Calculated properties

When the 99Ru Mössbauer spectrum of TiRuRhIr in Pmmm is calculated with DFT-r2SCAN, the δ(Ru) relative to metallic Ru is -0.05 mm/s, the e²qQ for Ru is 0.05 mm/s, the electric field gradient (EFG) Vzz at ruthenium nuclei is 0.65 ×10²¹ V/m² and the EFG asymmetry parameter η at the Ru site is 0.82. We ran DFT-r2SCAN on the 99Ru Mössbauer spectrum of hexagonal perovskite Ba3TmRu2O9 and found that its δ(Ru) relative to metallic Ru is -0.07 mm/s, its e²qQ for Ru is -0.73 mm/s, its electric field gradient (EFG) Vzz at ruthenium nuclei is -9.43 ×10²¹ V/m² and its EFG asymmetry parameter η at the Ru site is 0.00. We ran DFT-r2SCAN on the 99Ru Mössbauer spectrum of orthorhombic Sc6RuGa5 in Cmmm, No. 65 and found that its δ(Ru) relative to metallic Ru is -0.14 mm/s, its e²qQ for Ru is 0.19 mm/s, its electric field gradient (EFG) Vzz at ruthenium nuclei is 2.40 ×10²¹ V/m² and its EFG asymmetry parameter η at the Ru site is 0.34. We ran DFT-r2SCAN on the 99Ru Mössbauer spectrum of ScVRu2 in P4/mmm and found that its δ(Ru) relative to metallic Ru is 0.00 mm/s, its e²qQ for Ru is 0.14 mm/s, its electric field gradient (EFG) Vzz at ruthenium nuclei is 1.86 ×10²¹ V/m² and its EFG asymmetry parameter η at the Ru site is 0.00. We ran DFT-r2SCAN on the 99Ru Mössbauer spectrum of tetragonal Hf3Fe2Ru in P4/mmm, No. 123 and found that its δ(Ru) relative to metallic Ru is -0.04 mm/s, its e²qQ for Ru is 0.01 mm/s, its electric field gradient (EFG) Vzz at ruthenium nuclei is 0.10 ×10²¹ V/m² and its EFG asymmetry parameter η at the Ru site is 0.00. We ran DFT-r2SCAN on the 99Ru Mössbauer spectrum of orthorhombic LaRuSn in Pnma, No. 62 and found that its δ(Ru) relative to metallic Ru is -0.49 mm/s, its e²qQ for Ru is 1.21 mm/s, its electric field gradient (EFG) Vzz at ruthenium nuclei is 15.6 ×10²¹ V/m² and its EFG asymmetry parameter η at the Ru site is 0.37. When the 99Ru Mössbauer spectrum of CeRu4As12 in Im-3 is calculated with DFT-r2SCAN, the δ(Ru) relative to metallic Ru is -0.37 mm/s, the e²qQ for Ru is 0.48 mm/s, the electric field gradient (EFG) Vzz at ruthenium nuclei is 6.18 ×10²¹ V/m² and the EFG asymmetry parameter η at the Ru site is 0.00. We ran DFT-r2SCAN on the 99Ru Mössbauer spectrum of cubic Hf2RuPd in Fm-3m, No. 225 and found that its δ(Ru) relative to metallic Ru is 0.19 mm/s and its e²qQ for Ru is 0.00 mm/s. We ran DFT-r2SCAN on the 99Ru Mössbauer spectrum of cubic ScNbRu2 in Fm-3m, No. 225 and found that its δ(Ru) relative to metallic Ru is -0.03 mm/s and its e²qQ for Ru is 0.00 mm/s. When the 99Ru Mössbauer spectrum of tetragonal YCoRuSi2 in I-4m2, No. 119 is calculated with DFT-r2SCAN, the δ(Ru) relative to metallic Ru is -0.19 mm/s, the e²qQ for Ru is 0.08 mm/s, the electric field gradient (EFG) Vzz at ruthenium nuclei is 0.97 ×10²¹ V/m² and the EFG asymmetry parameter η at the Ru site is 0.00. When the 99Ru Mössbauer spectrum of cubic TaRuRhZn in F-43m, No. 216 is calculated with DFT-r2SCAN, the δ(Ru) relative to metallic Ru is -0.33 mm/s and the e²qQ for Ru is 0.00 mm/s. We ran DFT-r2SCAN on the 99Ru Mössbauer spectrum of orthorhombic Ta3Ru in Immm, No. 71 and found that its δ(Ru) relative to metallic Ru is 0.01 mm/s, its e²qQ for Ru is 0.59 mm/s, its electric field gradient (EFG) Vzz at ruthenium nuclei is 7.67 ×10²¹ V/m² and its EFG asymmetry parameter η at the Ru site is 0.24. We ran DFT-r2SCAN on the 99Ru Mössbauer spectrum of monoclinic Ru2Ir3 in C2/c, No. 15 and found that its δ(Ru) relative to metallic Ru is -0.16 mm/s, its e²qQ for Ru is 0.06 mm/s, its electric field gradient (EFG) Vzz at ruthenium nuclei is 0.71 ×10²¹ V/m² and its EFG asymmetry parameter η at the Ru site is 0.16. When the 99Ru Mössbauer spectrum of monoclinic La8RuGa2 in C2/m, No. 12 is calculated with DFT-r2SCAN, the δ(Ru) relative to metallic Ru is 0.15 mm/s, the e²qQ for Ru is 0.69 mm/s, the electric field gradient (EFG) Vzz at ruthenium nuclei is 8.84 ×10²¹ V/m² and the EFG asymmetry parameter η at the Ru site is 0.31. When the 99Ru Mössbauer spectrum of monoclinic LiRuBr6 in C2/m, No. 12 is calculated with r2SCAN+rVV10, the δ(Ru) relative to metallic Ru is -0.33 mm/s, the e²qQ for Ru is -0.22 mm/s, the electric field gradient (EFG) Vzz at ruthenium nuclei is -2.85 ×10²¹ V/m² and the EFG asymmetry parameter η at the Ru site is 0.56. We ran DFT-r2SCAN on the 99Ru Mössbauer spectrum of tetragonal TaRu2Pd in P4/mmm, No. 123 and found that its δ(Ru) relative to metallic Ru is -0.06 mm/s, its e²qQ for Ru is -0.08 mm/s, its electric field gradient (EFG) Vzz at ruthenium nuclei is -1.08 ×10²¹ V/m² and its EFG asymmetry parameter η at the Ru site is 0.73. When the 99Ru Mössbauer spectrum of monoclinic V2Ru in C2/m, No. 12 is calculated with DFT-r2SCAN, the δ(Ru) relative to metallic Ru is 0.20 mm/s, the e²qQ for Ru is 0.20 mm/s, the electric field gradient (EFG) Vzz at ruthenium nuclei is 2.57 ×10²¹ V/m² and the EFG asymmetry parameter η at the Ru site is 0.67. We ran DFT-r2SCAN on the 99Ru Mössbauer spectrum of monoclinic RbNaRu2O8 in P2/c, No. 13 and found that its δ(Ru) relative to metallic Ru is 0.77 mm/s, its e²qQ for Ru is -0.85 mm/s, its electric field gradient (EFG) Vzz at ruthenium nuclei is -10.9 ×10²¹ V/m² and its EFG asymmetry parameter η at the Ru site is 0.42. When the 99Ru Mössbauer spectrum of Y4MgRuZn2 in R-3m is calculated with DFT-r2SCAN, the δ(Ru) relative to metallic Ru is 0.16 mm/s, the e²qQ for Ru is 0.41 mm/s, the electric field gradient (EFG) Vzz at ruthenium nuclei is 5.24 ×10²¹ V/m² and the EFG asymmetry parameter η at the Ru site is 0.00. When the 99Ru Mössbauer spectrum of orthorhombic Y6RuAg5 in Cmmm, No. 65 is calculated with DFT-r2SCAN, the δ(Ru) relative to metallic Ru is 0.05 mm/s, the e²qQ for Ru is -0.13 mm/s, the electric field gradient (EFG) Vzz at ruthenium nuclei is -1.71 ×10²¹ V/m² and the EFG asymmetry parameter η at the Ru site is 0.23. When the 99Ru Mössbauer spectrum of YRuRhGe2 in I-4m2 is calculated with DFT-r2SCAN, the δ(Ru) relative to metallic Ru is -0.47 mm/s and the e²qQ for Ru is -0.02 mm/s. When the 99Ru Mössbauer spectrum of monoclinic Ru(Se2O5)(SeO4) in Cc, No. 9 is calculated with DFT-r2SCAN, the δ(Ru) relative to metallic Ru is -0.30 mm/s, the e²qQ for Ru is 1.12 mm/s, the electric field gradient (EFG) Vzz at ruthenium nuclei is 14.5 ×10²¹ V/m² and the EFG asymmetry parameter η at the Ru site is 0.36. We ran DFT-r2SCAN on the 99Ru Mössbauer spectrum of orthorhombic TiNiRuRh in Pmmm, No. 47 and found that its δ(Ru) relative to metallic Ru is -0.01 mm/s, its e²qQ for Ru is -0.29 mm/s, its electric field gradient (EFG) Vzz at ruthenium nuclei is -3.76 ×10²¹ V/m² and its EFG asymmetry parameter η at the Ru site is 0.58. When the 99Ru Mössbauer spectrum of Nb2Mn3Ru in P63/mmc is calculated with DFT-r2SCAN, the δ(Ru) relative to metallic Ru is 0.19 mm/s, the e²qQ for Ru is -0.21 mm/s, the electric field gradient (EFG) Vzz at ruthenium nuclei is -2.66 ×10²¹ V/m² and the EFG asymmetry parameter η at the Ru site is 0.25.